DFT results

At the HSE06 level, orthorhombic Y2W3O12 (Pbcn) shows a calculated band gap of 6.22 eV. According to r2SCAN, the (111) surface of Zr3In (Pm-3m, cubic) has a surface energy of 1.66 J/m². According to r2SCAN, the (111) surface of Sc3IrC4 (C2/m, monoclinic) has a work function of 2.85 eV. At the r2SCAN level, Zr5O2N5 (C2/m, monoclinic) shows a formation energy of -2.27 eV per atom. At the r²SCAN+rVV10 level, the (110) surface of Ca3NF3 (Pm-3m) shows a surface energy of 0.96 J/m². At the r2SCAN level, CaZn5 (P6/mmm, hexagonal) (spin-orbit: if heavy) shows a resistivity at 300 K of a square wire 8 nm wide in r2SCAN, with any correction for spin-orbit coupling of 16.9 μΩ cm. At the r²SCAN+rVV10 level, Ba4Au3Ga (Pmm2, orthorhombic) shows a bulk modulus of 33 GPa. At the r2SCAN level, magnesite (magnesium carbonate) shows a bulk modulus of 117 GPa. Experiment gives it a bulk modulus of 100 GPa. At the r²SCAN+rVV10 level, CuCdAlTe3 (Cm, monoclinic) shows a bulk modulus of 52 GPa. At the HSE06 level, ordered MgTe0.75S0.25 (Pmm2, orthorhombic) shows a calculated least direct gap of 2.73 eV and a calculated band gap with spin-orbit coupling of 2.55 eV. At the strained cells' levels (r²SCAN, without spin-orbit coupling) level, Sr2SiS4 (P2_1/m, monoclinic) shows a holes' deformation potential of 2.3 eV. According to Boltzmann equation in r²SCAN, Ba3Cr2Se6 (R-3c, rhombohedral) (remark: without scattering by spins) has a ratio of the lattice thermal conductivity in r2SCAN at 300 K in the best direction to that in the worst of 1.33, a lattice thermal conductivity in r2SCAN at 300 K in the worst direction of 1.13 W/(m K) and a mean lattice thermal conductivity at 300 K by the Boltzmann equation in r2SCAN of 1.26 W/(m K).